Calculated properties

triclinic C6H16O14 [P-1, #2], (001) in-plane biaxial strain of -1.5% | PET-MAD-S 1.6+D3(BJ) (machine-learned potential) | strain energy Es: 0.741 meV per atom | direction-averaged in-plane stress σip (positive for tension): -1.152 GPa